Computed values

Task: estimate the r2SCAN+rVV10 result for Li(100) (Im-3m)/V2C(110) (Pbcn).
Answer: W_sep 2.42 J/m^2, minimum interfacial distance 2.00 Å and contact potential -1.53 eV

Task: estimate the r2SCAN+rVV10 result for SiTe2(0001) (P-3m1)/TaC(100) (Fm-3m).
Answer: W_sep 1.00 J/m^2, minimum interfacial distance 2.96 Å and contact potential 1.13 eV